DFT results

HSE06@PBE gives In2AlGaO6 in Cm (under biaxial strain of -4.5% in the (100) plane) a calculated minimum direct energy gap of 3.964 eV.

DFT (PBEsol) gives InBi (indium bismuthide) in Immm (under uniaxial strain of -0.5% in the [100] direction) (remark: doubtful) a strain energy Es of 0.195 meV/atom.